Calculations on MgCa₂Si₃ in Pnnm, #58 with DFT-PBEsol yield a bulk elastic modulus of 59 GPa. With DFT-HSE06, we obtain for Fe₂Ni₁₁O₁₄ in Pmma, #51 a volume per atom of 9.5 Å3/atom. With DFT-r2SCAN, we obtain for Sn₁₀In₁₂Mg₂PTe₂₃ in Imm2, #44 a bulk elastic modulus of 43 GPa. Calculations on Al₃NiFe₂ in P2/m, #10 with DFT-r2SCAN yield a volume per atom of 12.2 Å3/atom.